adsorbed CH<sub>2</sub>C on Ir(111) with preadsorbed I at 3.9 atoms/nm², lateral cell area: 1.03 nm²; RPBE//rev-vdW-DF2 (remark: the same calculation in rev-vdW-DF2 missed its lab check on clean surfaces); ΔE<sub>form</sub> (ref. CH<sub>4</sub>(g) and H<sub>2</sub>(g)): 2.63 eV; E<sub>ads</sub> − E<sub>ads</sub>(clean surface), positive if weaker: 0.54 eV
Al(C<sub>2</sub>H<sub>5</sub>)<sub>3</sub>F on Al-terminated RuAl(100); RPBE//rev-vdW-DF2 (remark: the same calculation in rev-vdW-DF2 missed its lab check; some starts fell apart, so it may be short-lived); formation energy referenced to solid Al and gas-phase CH<sub>4</sub>, HF and H<sub>2</sub>: 2.50 eV
oxygen vacancy near the a-Al<sub>2</sub>O<sub>3</sub>/a-InGaZnO<sub>4</sub> interface, distance to interface 2 = 6.6 Å, in a-InGaZnO<sub>4</sub>, neighbors 2 × Ga, 1 × In, 1 × Zn, E<sub>F</sub> − E<sub>VBM</sub>(a-InGaZnO<sub>4</sub>) = 0, μ from the O<sub>2</sub> molecule; HSE06 (remark: one site in one model; a lower structure may be missing; not checked against measurements); formation energy (q = +2): -2.05 eV
C2 adsorbed on Ru(0001) already carrying 3.9 CN adsorbates per square nanometre, lateral cell area: 1.02 nm²; rev-vdW-DF2 (remark: this method missed its lab check on clean surfaces); ΔE<sub>form</sub> (ref. CH<sub>4</sub>(g) and H<sub>2</sub>(g)): 3.63 eV; E<sub>ads</sub> − E<sub>ads</sub>(clean surface), positive if weaker: 0.68 eV
interstitial H in the GeO<sub>2</sub>/Ge(001) interface region, 1.7 Å into the amorphous GeO2 from interface 1, bonded to 1 O at charge +1, bonded to 1 H at charge -1, Fermi level at the VBM of Ge, against H2 molecules; r2SCAN (remark: one site in one model; not checked against measurements); formation energy (q = +1): 0.18 eV
HCO adsorbed on Pt(111); rev-vdW-DF2 (remark: this method missed its lab check); formation energy E<sub>f</sub> with respect to gaseous CH<sub>4</sub>, H<sub>2</sub>O and H<sub>2</sub>: 1.38 eV
Rh(CH<sub>2</sub>CHCH<sub>2</sub>)(CH<sub>2</sub>CCH<sub>2</sub>) on Si-terminated RhSi(011) (MnP prototype, axes b < a < c); rev-vdW-DF2 (remark: this method missed its lab check); ΔE<sub>f</sub> (vs. Rh(s), CH<sub>4</sub>(g), H<sub>2</sub>(g)): 4.94 eV
SiC adsorbed on the Al/Co termination of CoAl(110); RPBE//rev-vdW-DF2 (remark: the same calculation in rev-vdW-DF2 missed its lab check); formation energy E<sub>f</sub> with respect to gaseous CH<sub>4</sub>, SiH<sub>4</sub> and H<sub>2</sub>: 2.07 eV
defect of charge +2 consisting of holes self-trapped as a peroxide in an amorphous oxide of indium, gallium and zinc in the atomic ratio 2:3:1, on atoms within a few Å of an O site at the top of the valence band, originally bonded to Ga at 1.89 Å, Zn at 2.12 Å, In at 2.24 Å, In at 2.33 Å, Fermi level at the conduction band minimum, against the perfect film; r2SCAN (remark: a learned potential made the glass; not checked against measurements, and a related check on crystals missed; one site in one model; the holes would rather be in the valence band); defect formation energy, q = +2: 3.64 eV
CH<sub>3</sub>CH<sub>2</sub>CHC/MoSi<sub>2</sub>(10-11) (hexagonal phase, Si termination); r2SCAN+rVV10//rev-vdW-DF2 (remark: the same calculation in rev-vdW-DF2 missed its lab check); ΔE<sub>form</sub> (ref. CH<sub>4</sub>(g) and H<sub>2</sub>(g)): 3.40 eV
F_O in amorphous In-Zn oxide (In:Zn = 5:1), mean over sites, E<sub>F</sub> = E<sub>c</sub>, versus ½F<sub>2</sub> and ½O<sub>2</sub>; r2SCAN (remark: a learned potential made the glass; not checked against measurements; some sites trap no further electrons; some of its traps are shallow in r2SCAN, and may ionise in a larger cell); defect formation energy, q = -1: 0.82 eV
CH<sub>3</sub>CH(CH<sub>3</sub>)N adsorbed on the Ni/Si termination of NiSi(111); RPBE//rev-vdW-DF2 (remark: the same calculation in rev-vdW-DF2 missed its lab check); formation energy E<sub>f</sub> with respect to gaseous CH<sub>4</sub>, NH<sub>3</sub> and H<sub>2</sub>: 2.42 eV